Simulation summary

SrGe, thin film exposing the (001) face, ~10 Å thick | HSE06 | theoretical E$_{g}$: 0.00 eV
La2Fe2O3S2 in I4/mmm | HSE06 (remark: doubtful) | theoretical E$_{g}$: 1.10 eV